Calculated properties

At the HLE16 level, monoclinic ordered InP0.6As0.4 (space group C2) shows an electron effective mass m* of 0.06 mₑ.

At the PBEsol level, trigonal LaAu2InO4 (space group P-3m1) (remark: doubtful: the gap is so narrow that the bands may be inverted) shows an electron effective mass m* of 0.39 mₑ.

At the r2SCAN level, tetragonal Si2ClF5 (space group I4mm) shows an electron effective mass m* of 1.14 mₑ.

According to PBEsol+D3(BJ), monoclinic ordered SiSe1.5S0.5 (space group C2) has an electron effective mass m* of 0.41 mₑ.

According to r2SCAN, monoclinic InAlBP3 (space group Cm) (remark: doubtful) has an electron effective mass m* of 0.35 mₑ.

At the r2SCAN level, LiHfIrSn (space group F-43m) (remark: doubtful: two programs disagree under PBEsol) shows an electron effective mass m* of 5.54 mₑ.

According to mTASK, orthorhombic Sr3GeO (space group Imma) has an electron effective mass m* of 0.21 mₑ.

At the r2SCAN+D3(BJ) level, orthorhombic KLaTi2O6 (space group Imm2) shows an electron effective mass m* of 0.90 mₑ.

According to mBJ, TaIrSi (space group F-43m) has an electron effective mass m* of 0.27 mₑ.

At the r2SCAN+D3(BJ) level, rhombohedral ordered Hf0.75Zr0.25Cl2 (space group R3m) shows an electron effective mass m* of 0.67 mₑ.

According to r2SCAN, trigonal SnZnTe2 (space group P3m1) has an electron effective mass m* of 0.30 mₑ.

At the BEEF-vdW level, ZnAlAsSe (space group R3m) shows an electron effective mass m* of 0.11 mₑ.